transition-state theory on r²SCAN+rVV10 gives the reaction PCl3 → PCl2* + Cl* (opening one of the surface's Si-Si bonds) on Si(110), with one H on each top Si atom (1.25 nm² cell, gas at 10 Pa) (remark: this method missed its lab check on sticking probabilities; the product can fall back, so it assumes a further step that takes 1 s; with estimated vibrations) a log₁₀ of the net reaction rate per surface site (s⁻¹) at 150 °C, side reactions ignored of -24.4, a log₁₀ of the net reaction rate per surface site (s⁻¹) at 250 °C, side reactions ignored of -19.7, a log₁₀ of the net reaction rate per surface site (s⁻¹) at 350 °C, side reactions ignored of -16.5 and a log₁₀ of the net reaction rate per surface site (s⁻¹) at 450 °C, side reactions ignored of -14.6.